Computed values

B3LYP-D4/C-PCM with 12 explicit outer waters run on [Ni(NH3)3(H2O)3]3+ cation in aqueous media, doublet state, octahedral geometry finished: ⟨r(Ni–NH₃)⟩ = 1.936 Å, average Ni–Ow bond distance = 2.094 Å, number of hydrogen bonds donated to outer-sphere water molecules = 12, number of H-bonds accepted from outer-shell waters = 2